Compound, Symmetry, Functional, Result
Ag2SnTe2Se, No. 36, GW (G0W0@HSE06), quasiparticle weight at valence top 0.74; quasiparticle weight at conduction bottom 0.75
CaMo2B6, Immm, r²SCAN, resistivity times mean free path along worst axis 14.0 ×10⁻¹⁶ Ω m²
BaHgO2, R-3m, r²SCAN, gap slope with pressure 20.4 meV/GPa; theoretical gap slope with log volume -0.96 eV; theoretical least direct gap slope with log volume 1.13 eV; hydrostatic bulk modulus 47.2 GPa
holmium chromate(V), No. 88, r2SCAN+U, elastic constant (C16) -30.4 GPa